According to rev-vdW-DF2, CH3CH2SH on clean Rh(111) (coverage 1.01 per nm², reacted: split into C2H5S (on Rh) and H (on Rh), 1 S-H bond opened) (remark: the same calculation in r2SCAN+rVV10 missed its lab check; other products may be lower) has an E_ads for reactive adsorption from the gas phase (negative if exothermic) of -2.62 eV.

At the r²SCAN+rVV10 level, SiH2(NHtBu)2 adsorbed on hydroxylated anatase TiO2(001), with 4.7 terminal OH per nm² (coverage 0.39 per nm², reacted: its Si on 1 O, rearranged, and in the adsorbate 1 Si-H bond opened and 1 N-H bond formed) (remark: not checked against measurements; electrons probably enter the slab's conduction band, so it's sensitive to the cell and method; the real surface's reconstruction is left out; other products may be lower) shows an E_ads for reactive adsorption from the gas phase (negative if exothermic) of -1.68 eV.

At the HSE06-D3//r²SCAN+rVV10 level, HCOOH adsorbed on Si(100)-(2×1), with one NH2 and one H on each dimer, and every NH2 on the same side of the row (coverage 0.85 per nm², reacted: 1 of its O on 1 Si, its C on 1 Si, inserted into a surface bond, and in the surface 1 Si-Si bond opened) (remark: not checked against measurements; other products may be lower) shows an E_ads for reactive adsorption from the gas phase (negative if exothermic) of -0.95 eV.

At the RPBE level, H2O2 on bare θ-phase TaN(0001) terminating in Ta (coverage 1.12 per nm², reacted: split into 2 × OH (on Ta), 1 O-O bond opened) (remark: the same calculation in r2SCAN+rVV10 missed its lab check; the surface is metastable, as it has a lower form) shows an E_ads for reactive adsorption from the gas phase (negative if exothermic) of -7.25 eV.